We ran HSE06 on CaLi2 in Fd-3m and found that its density of states N(E) averaged over approximately EF ± 0.2 eV is 0.653 states/eV per atom.

We ran r²SCAN+D3(BJ) on TaSe2 in R-3m and found that its density of states N(E) averaged over approximately EF ± 0.2 eV is 0.531 states/eV per atom and its mean Fermi velocity ⟨vF⟩ is 5.050 10⁵ m/s.

We ran LDA on BaAl2Si2 in P-3m1 and found that its density of states N(E) averaged over approximately EF ± 0.2 eV is 0.207 states/eV per atom.

We ran LDA on VFeSb in P63/mmc and found that its density of states N(E) averaged over approximately EF ± 0.2 eV is 1.396 states/eV per atom.

We ran LDA on PdCu2Sn2 in P-6m2 and found that its density of states N(E) averaged over approximately EF ± 0.2 eV is 0.274 states/eV per atom, its arithmetic mean of the Voigt and Reuss shear moduli is 36.50 GPa, its E_VRH is 99.41 GPa, its elastic tensor component C11 is 171.4 GPa, its elastic tensor component C12 is 122.1 GPa and its elastic tensor component C13 is 59.50 GPa.

We ran HSE06 on Ta4WMoRu2 in Amm2 and found that its density of states N(E) averaged over approximately EF ± 0.2 eV is 0.209 states/eV per atom.

We ran HISS on elemental gallium-III and found that its density of states N(E) averaged over approximately EF ± 0.2 eV is 0.305 states/eV per atom and its mean Fermi velocity ⟨vF⟩ is 20.16 10⁵ m/s.

We ran SOGGA on InCu in P63/mmc (at 5 GPa) and found that its density of states N(E) averaged over approximately EF ± 0.2 eV is 0.426 states/eV per atom and its mean Fermi velocity ⟨vF⟩ is 10.50 10⁵ m/s.